{"compound": "reaction Ru(cod)(CO)3* + O* → Ru(cyclo[CCH2CH2CHCHCH2CH2CH])(CO)3* + OH* on Ru(0001) precovered with 7.5 O per nm²", "system": "1.59 nm² cell, cod: 1,5-cyclooctadiene", "method": "rev-vdW-DF2", "remark": "this method missed its lab check on clean surfaces' barriers; the clean surface's cell may differ in width; the clean surface's value is doubtful", "energy of the transition state less that on the clean surface, both relative to the gas [eV]": 1.68}
{"compound": "reaction MoHCp(CO)3* → MoH(CO)3* + (Cp)* on Mo(110) precovered with 1.7 (Cp) per nm²", "system": "simulation cell of 1.75 nm² in the surface plane", "method": "RPBE//rev-vdW-DF2", "remark": "only an estimate, as no saddle converged; the clean surface's value is doubtful", "energy of the transition state less that on the clean surface, both relative to the gas [eV]": 0.88}
{"compound": "CH3CH2OH(ads) → CH3CH2O(ads) + H(ads) on MeCp-covered Ir(111) (1.9 MeCp/nm²)", "system": "simulation cell of 1.61 nm² in the surface plane", "method": "RPBE//rev-vdW-DF2", "remark": "it binds differently on the clean surface; the clean surface's cell may differ in width", "energy of the transition state less that on the clean surface, both relative to the gas [eV]": 0.26}
{"compound": "the reaction Rh(CH2CHCHCH2)(Cp)* → Rh(Cp)* + CH2CHCHCH2* on Rh(211) precovered with 7.9 NH per nm²", "system": "1.78 nm² cell", "method": "RPBE//rev-vdW-DF2", "remark": "it binds differently on the clean surface", "energy of the transition state less that on the clean surface, both relative to the gas [eV]": 3.56}